Zn3(AsO4)2 (P21/c, no. 14) was studied in r2SCAN, where its rms displacement along one axis at 298 K (Zn) equals 0.101 Å, its rms displacement along one axis at 298 K (As) equals 0.084 Å and its rms displacement along one axis at 298 K (O) equals 0.109 Å. Cu2CdGeTeS3 (Cm, no. 8) was studied in HSE06 with spin–orbit coupling, where its undoped Seebeck coefficient with scattering by density of states (600 K) equals -970 μV/K and its undoped Seebeck coefficient with scattering by density of states (900 K) equals -639 μV/K. thallium jarosite (TlFe3(SO4)2(OH)6) was studied in HSE06, where its electronic permittivity equals 3.31, its refractive index equals 1.82, its birefringence equals 0.048, its reflectance below the gap equals 0.085 and its electronic polarisability equals 28.7 Å³ per formula unit. P-type carriers in Ge4SeS3 (Pm, no. 6) was studied in HSE06 with spin–orbit coupling, where its Seebeck coefficient at 600 K (doping 1e+18 per cm³) equals 626 μV/K, its Seebeck coefficient at 600 K (doping 1e+19 per cm³) equals 430 μV/K, its Seebeck coefficient at 600 K (doping 1e+20 per cm³) equals 245 μV/K and its Seebeck coefficient at 600 K (doping 1e+21 per cm³) equals 104 μV/K. CeNF (P4/nmm, no. 129) (at 300 K) was studied in r2SCAN, where its lattice thermal conductivity within one 100 nm grain (a) equals 8.0 W/(m K), its lattice thermal conductivity within one 100 nm grain (b) equals 8.0 W/(m K) and its lattice thermal conductivity within one 100 nm grain (c) equals 3.7 W/(m K). Within r2SCAN+U and HSE06, spinel CdMn2O4 is found to have a static permittivity of 11.4. Within r2SCAN+rVV10, Ag2CdGeTe2Se2 (C2, no. 5) (remark: without LO-TO splitting) is found to have a top optical phonon of 260 cm⁻¹. Within r2SCAN, Be2GeSiP4 (I-4, no. 82) is found to have a highest polar longitudinal frequency of 617 cm-1. Holes in Y2Ti2O5Se2 (I4/mmm) was studied in r2SCAN with spin–orbit coupling (remark: The undoped crystal's own electrons and holes change the coefficient by 10 μV/K or more up to 10¹⁹ per cm³ at 600 K and up to 10²⁰ at 900 K, and the second set's often at heavier doping and lower temperature too. Those values, of which some even have their sign reversed, hang on the gap, and on giving electrons and holes the same relaxation time. r2SCAN usually makes a gap too narrow. HSE06 gives these bands a gap of 1.13 eV), where its highest power factor over relaxation time (300 K) equals 4.9 ×10¹⁰ W/(m K² s), its highest power factor over relaxation time (600 K) equals 15 ×10¹⁰ W/(m K² s) and its highest power factor over relaxation time (900 K) equals 27 ×10¹⁰ W/(m K² s). Within r2SCAN, Z-phase CrNbN is found to have a vibrational free energy (50 K) of 62 meV/atom, a vibrational free energy (100 K) of 61 meV/atom, a vibrational free energy (200 K) of 53 meV/atom, a vibrational free energy (298 K) of 37 meV/atom, a vibrational free energy (600 K) of -49 meV/atom and a vibrational free energy (1000 K) of -220 meV/atom. Within HSE06 with spin–orbit coupling, n-type conduction in TlHCO2 (Pnna, no. 52) is found to have a Seebeck coefficient at 300 K (doping 1e+18 per cm³) of -470 μV/K, a Seebeck coefficient at 300 K (doping 1e+19 per cm³) of -276 μV/K, a Seebeck coefficient at 300 K (doping 1e+20 per cm³) of -119 μV/K and a Seebeck coefficient at 300 K (doping 1e+21 per cm³) of -59 μV/K. sternbergite (AgFe2S3) (Cmce, no. 64) was studied in r2SCAN, where its rms displacement along one axis at 298 K (Ag) equals 0.163 Å, its rms displacement along one axis at 298 K (Fe) equals 0.115 Å and its rms displacement along one axis at 298 K (S) equals 0.124 Å.